Computed values

PBEsol on HSE06 geometries run on wurtzite gallium(III) nitride (P63mc), complex of manganese at the gallium position and silicon at the gallium position, charge +1, spin 2, about Cs symmetry, nucleus: Mn with 4 N at 1.94 to 2.09 Å, part of the defect and with the most spin (remark: transition-metal guests' couplings missed their lab check; the orbital term is left out, and may be large) finished: isotropic ⁵⁵Mn hyperfine coupling a = -79.8 MHz, axial ⁵⁵Mn hyperfine coupling b (A∥ = a + 2b) = 19.3 MHz